With r²SCAN, we obtain for TiMo₂ (space group P-3m1, no. 164) a lattice parameter a of 4.406 angstrom, a lattice parameter c of 2.803 angstrom, a volumetric mass density of 8.447 g/cm^3, an average distance from each atom to its closest neighbor of 2.693 angstrom and a shortest nearest-neighbor distance of 2.675 angstrom.